Computed values

When YMgPd2Ga2 (space group P-3m1) is calculated with DFT (r2SCAN), the R(450 nm) is 36 %, the R(550 nm) is 64 %, the R(633 nm) is 77 % and the R(650 nm) is 77 %. We ran DFT (r2SCAN) on Heusler Ru$_2$NbGa (space group Fm$\bar{3}$m, No. 225) and found that its R(450 nm) is 60 %, its R(550 nm) is 55 %, its R(633 nm) is 54 % and its R(650 nm) is 54 %. We ran DFT (r2SCAN) on Ta$_3$Ru$_4$Zn (space group P4/mmm, No. 123) and found that its R(450 nm) is 57 %, its R(550 nm) is 53 %, its R(633 nm) is 54 % and its R(650 nm) is 55 %. We ran DFT (r2SCAN) on Zr9W4B (space group P63/mmc) and found that its R(450 nm) is 56 %, its R(550 nm) is 57 %, its R(633 nm) is 58 % and its R(650 nm) is 58 %. When TaPt$_2$Se$_3$ (space group P2$_1$/m, No. 11) is calculated with r²SCAN+rVV10, the R(450 nm) is 42 %, the R(550 nm) is 39 %, the R(633 nm) is 38 % and the R(650 nm) is 38 %. We ran DFT (r2SCAN) on Ga$_2$Hf$_5$N$_3$ (space group R$\bar{3}$m, No. 166) and found that its R(450 nm) is 56 %, its R(550 nm) is 60 %, its R(633 nm) is 55 % and its R(650 nm) is 55 %. We ran DFT (r2SCAN) on La2Ag2Au (space group Amm2) and found that its R(450 nm) is 41 %, its R(550 nm) is 54 %, its R(633 nm) is 63 % and its R(650 nm) is 66 %. We ran DFT (r2SCAN) on LaMg$_2$Au$_4$In (space group R$\bar{3}$m, No. 166) and found that its R(450 nm) is 66 %, its R(550 nm) is 65 %, its R(633 nm) is 62 % and its R(650 nm) is 62 %. We ran r²SCAN+rVV10 on half-Heusler yttrium platinum bismuthide and found that its R(450 nm) is 53 %, its R(550 nm) is 49 %, its R(633 nm) is 49 % and its R(650 nm) is 49 %. We ran DFT (r2SCAN) on PaPd₆Tl (space group P4/mmm) and found that its R(450 nm) is 56 %, its R(550 nm) is 57 %, its R(633 nm) is 57 % and its R(650 nm) is 57 %. We ran DFT (r2SCAN) on Mg$_2$InGa (space group Fm$\bar{3}$m, No. 225) and found that its R(450 nm) is 81 %, its R(550 nm) is 50 %, its R(633 nm) is 94 % and its R(650 nm) is 95 %. We ran DFT (r2SCAN) on Y$_2$Pt$_4$Ga$_3$ (space group Cmce, No. 64) and found that its R(450 nm) is 44 %, its R(550 nm) is 51 %, its R(633 nm) is 53 % and its R(650 nm) is 54 %. We ran DFT (r2SCAN) on Y$_2$Pd$_3$ZnGa$_4$ (space group P$\bar{4}$m2, No. 115) and found that its R(450 nm) is 44 %, its R(550 nm) is 60 %, its R(633 nm) is 68 % and its R(650 nm) is 70 %. We ran DFT (r2SCAN) on La$_2$Pt$_3$CuSb$_4$ (space group P$\bar{4}$m2, No. 115) and found that its R(450 nm) is 50 %, its R(550 nm) is 52 %, its R(633 nm) is 49 % and its R(650 nm) is 48 %. When Ba$_4$SrAl$_5$Ge (space group P$\bar{6}$m2, No. 187) is calculated with DFT (r2SCAN), the R(450 nm) is 47 %, the R(550 nm) is 52 %, the R(633 nm) is 53 % and the R(650 nm) is 53 %. We ran DFT (r2SCAN) on La$_3$TiAs$_5$ (space group P6$_3$/mcm, No. 193) and found that its R(450 nm) is 43 %, its R(550 nm) is 44 %, its R(633 nm) is 49 % and its R(650 nm) is 49 %.